DFT results

| crystal | system | method | remark | result |
|---|---|---|---|---|
| CH3CH2C* dissociation to CH3CHC* + H* on the CoSi(100) surface exposing both Co and Si | - | harmonic transition-state theory on rev-vdW-DF2 | this method missed its lab check on barriers | log10 of the forward rate constant in s⁻¹ at 200 °C 6.4; log10 of the forward rate constant in s⁻¹ at 300 °C 7.6; log10 of the forward rate constant in s⁻¹ at 400 °C 8.4; log10 of the reverse rate constant in s⁻¹ at 300 °C, per site at unit coverages 9.4 |
| O abstraction from adsorbed cyclo[CH(O)CHCHCHCH] by the Mo(110) surface to form Cp(ads) and O(ads) | - | harmonic transition-state theory on rev-vdW-DF2 | this method missed its lab check on barriers | log10 of the forward rate constant in s⁻¹ at 200 °C 11.2; log10 of the forward rate constant in s⁻¹ at 300 °C 11.6; log10 of the forward rate constant in s⁻¹ at 400 °C 11.9; log10 of the reverse rate constant in s⁻¹ at 300 °C, per site at unit coverages -3.6 |
| the reaction Ru(EtCp)2* → Ru(cyclo[C(CHCH3)CHCHCHCH])(EtCp)* + H* on Ru(0001) precovered with 5.0 O per nm² | 1.59 nm² cell | harmonic transition-state theory on rev-vdW-DF2 | this method missed its lab check on clean surfaces' barriers; the barrier may be too high, as the path starts above the reactants' lowest state; may be too fast, as any rise to the separated fragments isn't counted | log10 of the forward rate constant in s⁻¹ at 200 °C 6.7; log10 of the forward rate constant in s⁻¹ at 300 °C 7.8; log10 of the forward rate constant in s⁻¹ at 400 °C 8.5 |
| cleavage of adsorbed SiH3OC(CF3)(CHC(CF3)(O)) into surface-bound hexafluoroacetylacetonate and SiH3 on the (111) face of copper | hfac: hexafluoroacetylacetonate | harmonic transition-state theory on r2SCAN+rVV10//rev-vdW-DF2 | the same calculation in rev-vdW-DF2 missed its lab check on barriers; it probably has a faster way to split | log10 of the forward rate constant in s⁻¹ at 200 °C 6.8; log10 of the forward rate constant in s⁻¹ at 300 °C 7.8; log10 of the forward rate constant in s⁻¹ at 400 °C 8.6; log10 of the reverse rate constant in s⁻¹ at 300 °C, per site at unit coverages 7.1; reactive sticking coefficient at 300 °C (log10) 0.0 |